HgGeSb2 (#122), (110) face, 11.2 Å thick layer by LDA → electron affinity 4.44 eV
SnGeSe4 (P-42c), (101) surface, 10.1 Å film by r2SCAN → electron affinity 4.53 eV
Sn2NiF6 (#147), (10-10) face, 20.3 Å thick layer by HSE03 → electron affinity 2.79 eV
ordered ZnS0.75Te0.25 (#160), (11-20) face, 7.8 Å thick layer by r2SCAN+D3(BJ)-ATM → electron affinity 3.32 eV
zinc aluminum selenide (#121), (101) face, 4.9 Å thick layer by PBEsol → electron affinity 4.82 eV
InSbSe3, neutral Se vacancy (next to 3 In and 3 Sb) in a sheet, 20-atom cell by LDA → electron affinity 4.95 eV
Sc2Ge2Se5 (#8), (010) face, 5.5 Å thick layer by HISS → electron affinity 3.06 eV
Ag2SeO4 (Fddd), (001) surface, 12.5 Å film by HISS → electron affinity 4.61 eV